DFT results

Within a mean-field microkinetic model on optB88-vdW//rev-vdW-DF2 (worse than guessing on published processes), the thermal Ir ALD process (precursor: 1-ethylcyclopentadienyl-1,3-cyclohexadieneiridium(I), reactant: (CH3)2NNH2, substrate: Ir(111)) (doses: 10 Pa for 2 s then 100 Pa for 10 s, with 5 s purges, chd: 1,3-cyclohexadiene) (remark: this model missed its lab check; the model has no sink for the precursor's carbon, so any that stays limits growth; no growth of Ir, with solid C favoured; that may be false, as this functional puts deposition too far uphill; the cycles swing, perhaps falsely, and their mean is taken) is found to have a net GPC (Ir, 400 °C) of 0.035 atoms/nm².